crystal; symmetry; system; functional; remark; result
AlIn4Mn6SnZr; P-6m2; -; r2SCAN meta-GGA; -; "density 7.041 g/cm³; ⟨dNN⟩ 2.771 Å; a 5.521 Å; c-axis lattice parameter 9.164 Å; average bond length from Sn to its 6 closest atoms 2.911 Å; average bond length from In to its 6 closest atoms 2.844 Å"
GeNi3Te2; P63/mmc; -; r2SCAN+rVV10; -; ΔHf -0.3 eV/atom
gold; R-3m; neutral V_Au, 27 atoms per supercell; HSE06+D3(BJ); doubtful; DOS within ~0.4 eV of EF 0.208 states/eV per atom
InNTi2 MAX phase; -; Ta_Ti, substitution level 1/16; DFT-LDA; -; DOS within ~0.4 eV of EF 0.527 states/eV per atom
disodium peroxide; Cmce; (110) facet, t_film = 4.3 Å; N12-SX; -; ionization potential (IP) 4.0 eV
Ba2SrCa; P4mm; (110) surface, 13.5 Å film; WC; -; DOS within ~0.2 eV of EF 1.002 states/eV per atom
francium potassium niobium oxide FrK2NbO4; I-42m; (100) facet, t_film = 16.2 Å; mBEEF; -; ionization potential (IP) 5.6 eV
Hf6N2O; P-31m; Se_N, substitution level 1/6; r2SCAN meta-GGA; -; DOS within ~0.4 eV of EF 0.556 states/eV per atom